Cl6CsGaSr (P312)
functional: r2SCAN+SOC
atomic volume: 35.3 Å^3/atom

Rh2SiZn (P4/mmm)
functional: AM05
atomic volume: 12.8 Å^3/atom